Simulation summary

[DD-PBE0 on HSE06 geometries] wurtzite GaN (P6_3mc), complex of substitutional O on the N site and substitutional Mn on the Ga site, charge +1, spin 2, about Cs symmetry, nucleus: Ga with 4 N at 1.94 to 1.97 Å, 3.18 Å from the atom with the most spin, mean of 2 alike: e²qQ/h for ⁶⁹Ga = 8.06 MHz, spin density integrated over the atom's Voronoi cell = 0.010 electrons